Simulation summary

* MnZrCl6 (R-3): r2SCAN with spin–orbit coupling MCA constant -0.049 MJ/m³, magnetic anisotropy energy (MAE) -0.058 meV per magnetic atom
* trigonal CaZnVF$_6$ (P$\bar{3}$1c): HSE06 computed band gap E$_g$ 3.08 eV
* C24H28B2N4Ni (P-1): r2SCAN+rVV10 E$_{hull}$ 212 meV/atom, cohesive energy E$_c$ 4.92 eV atom⁻¹, mass density 1.42 g/cm^3
* trigonal NaLi$_2$LaAs$_2$ (P$\bar{3}$m1): r2SCAN V$_{zz}$ at the Na nucleus -0.142 ×10²¹ V/m², η$_Q$(Na) 0.00, magnitude of C$_Q$(Na) 0.357 MHz, highest pure quadrupole resonance frequency of sodium 0.179 MHz, V$_{zz}$ at the Li nucleus 0.061 ×10²¹ V/m², η$_Q$(Li) 0.00
* BaCaMg2Sn2 (P-3m1): r2SCAN maximum ρλ over the transport axes 84.9 ×10⁻¹⁶ Ω m²
* tetragonal Sr$_2$CaPt$_4$Ge$_3$ (P$\bar{4}$m2): r2SCAN volume 20.9 Å³ per atom
* tetragonal La$_2$Ir$_3$PtGa$_4$ (P$\bar{4}$m2), 193Ir Mössbauer spectrum: r2SCAN mean IS (vs. metallic Ir) 0.66 mm/s
* tetragonal Sc$_2$MoRu$_5$B$_2$ (P4/mbm), 99Ru Mössbauer spectrum: r2SCAN mean IS (vs. metallic Ru) -0.11 mm/s
* monoclinic KNbOBr$_2$Cl$_2$ (C2): r2SCAN+rVV10 computed min. direct gap 2.29 eV
* monoclinic C$_5$H$_5$Br$_5$ (P2$_1$/c): r2SCAN with spin–orbit coupling spin splitting of the valence band 0.00 meV, valence-band linear Rashba/Dresselhaus spin-splitting coefficient 0.00 eV Å, spin splitting of the conduction band 0.00 meV, spin-splitting parameter α of the conduction band 0.00 eV Å
* monoclinic Nb$_2$RhTe$_6$ (C2/m): r2SCAN+rVV10 mean ε2 over 800–2500 nm (interband only, no Drude term) 24
* Au5In (C2/m): r2SCAN elastic stiffness constant C$_{11}$ 150 GPa, elastic stiffness constant C$_{12}$ 131 GPa, elastic stiffness constant C$_{13}$ 125 GPa, elastic stiffness constant C$_{22}$ 152 GPa, elastic stiffness constant C$_{23}$ 132 GPa, elastic stiffness constant C$_{33}$ 152 GPa
* tetragonal Ca$_2$NiAsN (P4/mmm): r2SCAN absorption cross section per unit volume of a small sphere in water from 400 to 700 nm 25 μm²/μm³, absorption cross section per unit volume of a small sphere in water from 700 to 1350 nm 3.5 μm²/μm³
* NiIr3 (Cmmm): r2SCAN computed band gap E$_g$ 0.00 eV
* tetragonal YPa$_2$S$_3$ (I4/mmm): r2SCAN saturation magnetisation μ_0M_s 0.054 T, spin polarization at E$_F$ 34 %
* trigonal Ti$_2$V$_4$O$_9$ (P$\bar{3}$c1): HSE06 highest V on-site moment magnitude within atom-centered spheres 1.88 μ_B
* monoclinic Sr$_4$Pd$_2$Ga$_3$ (C2/m): r2SCAN unscreened plasma energy of the conduction electrons 2.99 eV, lowest principal unscreened plasma frequency 2.36 eV, lowest plasmon energy 10.52 eV, −ε$_1$/ε$_2$ at 633 nm 0.72, total solar absorptance of an opaque surface 38 %, luminous transmittance T$_{lum}$ for a 10 nm thin film 43 %
* rhombohedral Ba$_2$CoIrGa$_6$ (R$\bar{3}$m): r2SCAN Drude plasma frequency 1.79 eV, v$_F$,rms 3.10 ×10⁵ m/s, ρ$_{0λ}$ product 51.3 ×10⁻¹⁶ Ω m², ω$_p$,min 1.51 eV, highest plasma frequency ω$_p$ in any direction 1.91 eV, product of resistivity and electron mean free path along the most favourable axis 44.5 ×10⁻¹⁶ Ω m²
* rhombohedral Cs$_4$La$_3$NpS$_8$ (R$\bar{3}$m): r2SCAN+rVV10 Np–S nearest-neighbor distance 2.86 Å, La–S nearest-neighbor distance 2.91 Å, Cs–S nearest-neighbor distance 3.51 Å
* orthorhombic CaPtGe$_2$ (Immm): r2SCAN mean Ca Bader volume 13.5 Å³, mean Pt Bader volume 24.8 Å³, mean Ge Bader volume 20.2 Å³
* trigonal Rb$_3$TlMn$_2$Br$_9$ (P$\bar{3}$m1): r2SCAN+U+rVV10 Mn–Br nearest-neighbor distance 2.62 Å, Tl–Br nearest-neighbor distance 2.89 Å, Rb–Br nearest-neighbor distance 3.82 Å
* hexagonal NbVCP (P6$_3$mc): r2SCAN mean ε2 over 800–2500 nm (interband only, no Drude term) 40
* monoclinic Sr$_3$Cu$_4$Zn$_4$ (C2/m): r2SCAN mean Sr Bader volume 20.1 Å³, mean Cu Bader volume 21.6 Å³, mean Zn Bader volume 22.5 Å³
* Au3Sn2Sb2 (C2/m): r2SCAN+rVV10 Im ε$_{inter}$ at ħω = 0.5 eV 74, Im ε$_{inter}$ at ħω = 0.75 eV 70, Im ε$_{inter}$ at ħω = 1 eV 56, Im ε$_{inter}$ at ħω = 1.25 eV 43, Im ε$_{inter}$ at ħω = 1.5 eV 34, Im ε$_{inter}$ at ħω = 2 eV 26